Computed values

formula  symmetry  theory  remark  ΔHf [eV atom⁻¹]
K6AsBi  P-6m2  DFT-HSE06  -  -0.39
Ni3Te2Se4  C2/m, No. 12  DFT (LDA)  doubtful: it includes the strain energy of another functional's geometry  -0.22
Fe3Pt4Ni2  C2/m, No. 12  r2SCAN+rVV10  doubtful: it includes the strain energy of another functional's geometry  -0.26
CdMgZn4O6  Cm, No. 8  DFT (LDA)  doubtful: it includes the strain energy of another functional's geometry  -1.71